Simulation summary

Q: What does HSE06 give for Li2TaO3 [C2/c] (remark: doubtful: it includes the strain energy of another functional's geometry)?
A: The energy relative to the C2/m order is 69.55 meV/atom.

Q: What does LDA give for WSeTe [Cm, no. 8] (remark: doubtful: it includes the strain energy of another functional's geometry)?
A: The energy relative to the C2/m order is 47.87 meV/atom.

Task: estimate the LDA result for lead tin telluride (PbSnTe2) [P2/m, no. 10] (remark: doubtful: it includes the strain energy of another functional's geometry).
Answer: energy relative to the C2/m order 3.506 meV/atom

Q: What does LDA give for hafnium platinum selenide (Hf3PtSe8) [P-1, no. 2] (P-1 order) (remark: doubtful: it includes the strain energy of another functional's geometry)?
A: The energy relative to the C2/m order is 25.95 meV/atom.

Q: What does HSE12 give for lithium tin iodide (Li2SnI4) [P1, no. 1] (P1 order with 62% unlike pairs) (remark: doubtful: it includes the strain energy of another functional's geometry)?
A: The energy relative to the C2/m order is -2.827 meV/atom.

Q: What does PET-MAD-S 1.6 (machine-learned potential) give for RuTeCl [P-1, no. 2] (P-1 order with 62% unlike pairs) (remark: doubtful: it includes the strain energy of another functional's geometry)?
A: The energy relative to the C2/m order is 26.67 meV/atom.

Q: What does r²SCAN-L give for Ti3B2O [C2/c, no. 15] (remark: doubtful: it includes the strain energy of another functional's geometry)?
A: The energy relative to the C2/m order is -16.67 meV/atom.

Q: What does LDA (VWN) give for magnesium zinc cadmium oxide (Mg2ZnCdO4) [P1, no. 1] (P1 order) (remark: doubtful: it includes the strain energy of another functional's geometry)?
A: The energy relative to the C2/m order is -0.086 meV/atom.

Q: What does N12 give for hafnium zirconium tin sulfide (Hf2ZrSnS8) [P-1, no. 2] (P-1 order) (remark: doubtful: it includes the strain energy of another functional's geometry)?
A: The energy relative to the C2/m order is 2.182 meV/atom.

Task: estimate the r²SCAN result for barium yttrium selenide (BaY2Se3) [P-3m1, no. 164] (P3m1 order with 17% unlike pairs) (remark: doubtful).
Answer: energy relative to the C2/m order 20.00 meV/atom

Task: estimate the rev-vdW-DF2 result for platinum tin selenide (PtSnSe3) [P1, no. 1] (Cm order) (remark: doubtful: two programs disagree under rev-vdW-DF2).
Answer: energy relative to the C2/m order 20.68 meV/atom

Task: estimate the HSE06 result for vanadium molybdenum boride (VMoB3) [Amm2, no. 38] (Amm2 order with 39% unlike pairs) (remark: doubtful: it includes the strain energy of another functional's geometry).
Answer: energy relative to the C2/m order 20.32 meV/atom

Task: estimate the HSE06 result for lead mercury telluride (Pb3HgTe4) [P-1, no. 2] (P-1 order) (remark: doubtful: it includes the strain energy of another functional's geometry).
Answer: energy relative to the C2/m order -1.508 meV/atom

Task: estimate the r²SCAN result for the Mn-Fe-Pd-Ni compound Mn3Fe3PdNi [Cmcm, no. 63] (remark: doubtful: it includes the strain energy of another functional's geometry).
Answer: energy relative to the C2/m order -18.70 meV/atom

Q: What does HSE06 give for indium bismuth selenide (In2BiSe) [R-3m, no. 166] (remark: doubtful: it includes the strain energy of another functional's geometry)?
A: The energy relative to the C2/m order is 41.82 meV/atom.

Q: What does PET-OMat-S (machine-learned potential) give for hafnium titanium selenide (HfTiSe4) [C2, no. 5] (remark: doubtful: it includes the strain energy of another functional's geometry)?
A: The energy relative to the C2/m order is 0.652 meV/atom.

Q: What does r²SCAN+D3(BJ) give for hafnium tin selenide (HfSnSe4) [P-1, no. 2] (P-1 order with 67% unlike pairs)?
A: The energy relative to the C2/m order is -3.624 meV/atom.

Q: What does r²SCAN give for strontium zirconium lead oxide (Sr2ZrPbO6) [Pmna, no. 53]?
A: The energy relative to the C2/m order is 3.781 meV/atom.

Task: estimate the LDA result for SnGe3P4 [Pm, no. 6] (remark: doubtful: it includes the strain energy of another functional's geometry).
Answer: energy relative to the C2/m order 4.036 meV/atom

Q: What does PBEsol give for rubidium barium zinc sulfide (Rb2BaZn2S4) [P-1, no. 2] (P-1 order with 50% unlike pairs)?
A: The energy relative to the C2/m order is 19.84 meV/atom.

Q: What does r²SCAN+D3(BJ)+SOC give for La4Y2Ge3Se3 [Cm, no. 8] (remark: doubtful: it includes the strain energy of another functional's geometry)?
A: The energy relative to the C2/m order is -4.009 meV/atom.

Task: estimate the HSE06 result for barium copper cadmium telluride (Ba2Cu2Cd2Te5) [P1, no. 1] (P1 order with 56% unlike pairs) (remark: doubtful: it includes the strain energy of another functional's geometry).
Answer: energy relative to the C2/m order 31.49 meV/atom

Task: estimate the PET-OMAD-S (machine-learned potential) result for SnGeSe2 [Pmmm].
Answer: energy relative to the C2/m order 17.66 meV/atom

Q: What does SG4 give for Ta2SnS6 [P-1] (remark: doubtful: it includes the strain energy of another functional's geometry)?
A: The energy relative to the C2/m order is 24.90 meV/atom.

Task: estimate the OFR2 result for PbHgTe2 [C2] (remark: doubtful: it includes the strain energy of another functional's geometry).
Answer: energy relative to the C2/m order 0.246 meV/atom

Task: estimate the vdW-DF2 result for Cd2Sn2HgTe5 [P-1] (P-1 order with 56% unlike pairs) (remark: doubtful: it includes the strain energy of another functional's geometry).
Answer: energy relative to the C2/m order -0.170 meV/atom

Task: estimate the HSE06 result for Co2PdSe4 [P-1] (P-1 order) (remark: doubtful: it includes the strain energy of another functional's geometry).
Answer: energy relative to the C2/m order 106.1 meV/atom

Task: estimate the optPBE-vdW result for the W-Rh-Co-Al compound W2Rh2CoAl5 [P-1, no. 2] (P-1 order) (remark: doubtful: it includes the strain energy of another functional's geometry).
Answer: energy relative to the C2/m order -1.009 meV/atom

Task: estimate the PBEsol result for scandium indium gallium nitride (Sc2InGa2N5) [P1, no. 1].
Answer: energy relative to the C2/m order 1.653 meV/atom

Task: estimate the HSE06 result for the Ba-Cu-Au compound Ba4Cu2Au [P-1, no. 2] (P-1 order) (remark: doubtful: it includes the strain energy of another functional's geometry).
Answer: energy relative to the C2/m order -10.54 meV/atom

Q: What does HSE06 give for iridium tin telluride (IrSnTe4) [C2/m, no. 12] (P2/m order with 0% unlike pairs) (remark: doubtful: it includes the strain energy of another functional's geometry)?
A: The energy relative to the C2/m order is 48.26 meV/atom.

Q: What does HSE06 give for Cs2NaLi2Br5 [P1] (P1 order) (remark: doubtful: it includes the strain energy of another functional's geometry)?
A: The energy relative to the C2/m order is 21.25 meV/atom.